Calculated properties

A neutral V_{Co} center (13-fold site) in Co5Fe12Ce2 [R-3m] (38 atoms per supercell) was studied in DFT (PBEsol) (remark: doubtful), where its density of states N(E) averaged over approximately EF ± 0.4 eV equals 1.410 states/eV per atom, its spin polarization near the Fermi level equals -26.26 %, its net spin magnetic moment per cell equals 60.23 μB and its largest single-site spin moment (m_max) equals 2.191 μB.
Cr3Si-type SnMo3 was studied in r²SCAN+SOC, where its density of states N(E) averaged over approximately EF ± 0.4 eV equals 0.552 states/eV per atom.